First-principles data

Within r2SCAN, a Ti₂SnO₆(101̄1) slab [No. 162] is found to have a VBM depth below vacuum of 7.66 eV.
Within Boltzmann equation in r2SCAN, La3ScO6 [R-3] is found to have a wave-like tunneling fraction of the lattice thermal conductivity at 300 K calculated with r2SCAN of 7.80 %, a lattice thermal conductivity anisotropy ratio κ_max/κ_min at 300 K (BTE, r2SCAN) of 1.14, a 300 K lattice thermal conductivity (LTC) in the lowest-κ direction from r2SCAN Boltzmann transport calculations of 4.90 W/mK, a mean fractional phonon linewidth ⟨Γ/ω⟩ at T = 300 K from r²SCAN of 2.7 % and a r2SCAN BTE lattice thermal conductivity at 300 K, averaged over x, y and z of 5.35 W/mK.
pyrochlore samarium stannate was studied in HSE06 (remark: 4f levels left out), where its calculated E_gap equals 4.50 eV.
Within r2SCAN+U, Li₂Mn₃(BO₃)₃ [No. 2] is found to have a largest atom-resolved magnetic moment of 4.17 μ_B, a net magnetization of 0.00 T and an E(lowest non-FM order) − E(FM) of -3 meV per magnetic atom.
Within r2SCAN, Ti₆C₅ [No. 12] is found to have a crystal density of 4.72 g cm⁻³, an energy above the convex hull of competing phases of -23 meV atom⁻¹, a cohesive energy Ec of 6.99 eV atom⁻¹ and a N(EF) of 0.27 per eV per atom.
Cu₂MnGeS₄ [No. 31] was studied in r2SCAN, where its mean atomic volume equals 19.0 Å³ per atom.
Within r2SCAN+rVV10, for the best-conducting or the mean polarisation, Sc₄SbS₂ [No. 12] (remark: above a zero of ε1 at 0.35 eV that is too damped to count) is found to have a lowest plasmon energy for the electric field along the most conductive direction or averaged over directions of 16.87 eV.
Within r2SCAN+rVV10, a CuAu-type NiPt(201) slab is found to have a γ_surf of 2.41 J m⁻².